Simulation summary

alpha-Ga2O3, Ge_Ga defect, charge +1 / DFT-r2SCAN / smallest eigenvalue of the on-site force-constant matrix of Ge: 24.4 eV/Å² / middle eigenvalue of the on-site force-constant matrix of Ge: 28.3 eV/Å² / on-site IFC of Ge (stiffest axis): 28.3 eV/Å²
3C-SiC (F-43m), Ge on Si's site, neutral / DFT-HSE06 / isotropic on-site force constant of Ge: 26.0 eV/Å²